DFT results

Compound & Symmetry & System & Functional & Average nearest-neighbor outward relaxation at the defect site [Å] & Largest displacement of a host atom [Å] \\
\hline
trigonal Al3 As1 P2 & P3m1, no. 156 & neutral aluminum on the phosphorus site (site 2 of 2), calculated in a cell of 24 atoms & r2SCAN & 0.161 & 0.220 \\
cubic Cl6 Cs1 Rb1 Zr1 & F$\bar{4}$3m, no. 216 & neutral rubidium vacancy defect, calculated in a cell of 36 atoms & PBE & 0.095 & 0.097 \\
hexagonal Mo1 S1 Se1 & P$\bar{6}$m2, no. 187 & neutral sulfur vacancy defect, calculated in a cell of 24 atoms & PBE+D3(BJ) & -0.020 & 0.046 \\
Ga4P3As & Amm2 & neutral P vacancy (site 2 of 2), 32-atom cell & r2SCAN & -0.116 & 0.451 \\
monoclinic Nb1 O8 Ta1 Y2 & C2, no. 5 & neutral oxygen vacancy defect (site 1 of 4), calculated in a cell of 24 atoms & PBEsol & 0.013 & 0.088 \\
trigonal C1 Ge2 Si3 & P3m1, no. 156 & neutral germanium vacancy defect (site 2 of 2), calculated in a cell of 24 atoms & PBEsol & -0.483 & 0.501 \\
tetragonal Ba3 Hf1 Nb2 O9 & P4/mmm, no. 123 & neutral oxygen vacancy defect (site 4 of 4), calculated in a cell of 30 atoms & r2SCAN & 0.026 & 0.026 \\
trigonal C3 Hf2 Sc1 & P$\bar{3}$m1, no. 164 & neutral scandium vacancy defect, calculated in a cell of 24 atoms & PBEsol & 0.086 & 0.086 \\
brucite (H$_{2}$MgO$_{2}$) & - & neutral magnesium vacancy defect, calculated in a cell of 45 atoms & r2SCAN+rVV10 & 0.257 & 0.264 \\
cubic Br1 Mo1 S1 & F$\bar{4}$3m, no. 216 & neutral bromine on the molybdenum site, calculated in a cell of 24 atoms & PBE & 0.527 & 0.589 \\
monoclinic ordered GaP$_{0.6}$As$_{0.4}$ & Cm, no. 8 & neutral arsenic vacancy defect (site 2 of 2), calculated in a cell of 30 atoms & PBEsol & -0.302 & 0.444 \\
Cd2Zn2S3Se & P3m1 & neutral Se vacancy, 32-atom cell & PBEsol & -0.234 & 0.733 \\
InGaAlAs3 & Pmm2 & neutral In vacancy (site 1 of 2), 24-atom cell & LDA & -0.349 & 0.373 \\
orthorhombic Ge2 O8 Sn1 Ti1 & Cmmm, no. 65 & neutral tin on the germanium site, calculated in a cell of 24 atoms & PBEsol & 0.114 & 0.148 \\
monoclinic Cd2 Hg3 Se2 Te3 & Cm, no. 8 & neutral mercury vacancy defect (site 3 of 3), calculated in a cell of 30 atoms & PBE & -0.276 & 0.310 \\
trigonal Ge2 Se1 Sn1 Te2 & P3m1, no. 156 & neutral tin vacancy defect, calculated in a cell of 24 atoms & LDA & 0.065 & 0.246 \\
A15 Zr$_{3}$Au & Pm$\bar{3}$n, no. 223 & neutral gold on the zirconium site, calculated in a cell of 32 atoms & PBEsol & -0.014 & 0.051 \\
RhNiAl2 & P4/mmm & neutral Ni-on-Al antisite, 32-atom cell & PBEsol & -0.011 & 0.087 \\
WMo3S8 & Pmm2 & neutral S vacancy (site 3 of 4), 24-atom cell & rev-vdW-DF2 & -0.038 & 0.047 \\
AlB2-type MnB$_{2}$ & - & neutral boron vacancy defect, calculated in a cell of 24 atoms & PBE & -0.042 & 0.042 \\
trigonal N2 Nb1 Zr1 & P3m1, no. 156 & neutral zirconium vacancy defect, calculated in a cell of 36 atoms & PBEsol & 0.062 & 0.079 \\
cubic Ca1 O4 S1 & F$\bar{4}$3m, no. 216 & neutral sulfur vacancy defect, calculated in a cell of 24 atoms & PBE & -0.224 & 0.315 \\
tetragonal Cu5 Lu1 & I$\bar{4}$m2, no. 119 & neutral copper vacancy defect (16-fold site), -2% biaxial strain in the (001) plane, 24-atom supercell & PBEsol & 0.017 & 0.045 \\
rhombohedral C1 N3 Nb1 Ti3 & R3m, no. 160 & neutral titanium vacancy defect (site 1 of 3), calculated in a cell of 32 atoms & PBE & 0.077 & 0.092 \\
hexagonal ordered Ta$_{0.5}$Nb$_{0.5}$C & P$\bar{6}$m2, no. 187 & neutral carbon vacancy defect (next to 2 Nb and 3 Ta), calculated in a cell of 48 atoms & LDA & -0.016 & 0.106 \\
monoclinic ordered AlP$_{0.375}$As$_{0.625}$ & Cm, no. 8 & neutral arsenic vacancy defect (site 1 of 5), calculated in a cell of 32 atoms & PBE & -0.197 & 0.471 \\
cubic Ba2 O6 Re1 W1 & Fm$\bar{3}$m, no. 225 & neutral oxygen vacancy defect, calculated in a cell of 30 atoms & PBEsol & -0.087 & 0.125 \\
TiWAl6 & Cmmm & neutral Al vacancy (site 3 of 3), 32-atom cell & r2SCAN & -0.019 & 0.083 \\
orthorhombic Al2 As1 Ga3 Sb4 & Imm2, no. 44 & neutral gallium on the aluminum site (next to 2 As and 2 Sb), calculated in a cell of 50 atoms & r2SCAN & -0.002 & 0.007 \\
orthorhombic Ba1 O6 Pb1 Zr2 & Amm2, no. 38 & neutral oxygen vacancy defect (6-fold site), calculated in a cell of 30 atoms & PBEsol & 0.120 & 0.439 \\
orthorhombic O6 Re1 W1 & Cmmm, no. 65 & neutral oxygen vacancy defect (site 2 of 6), calculated in a cell of 24 atoms & r2SCAN & 0.166 & 0.356 \\
rhombohedral Ce1 O2 S2 Zr1 & R3m, no. 160 & neutral sulfur vacancy defect (next to 3 Ce), calculated in a cell of 24 atoms & PBE+D3(BJ) & 0.042 & 0.047 \\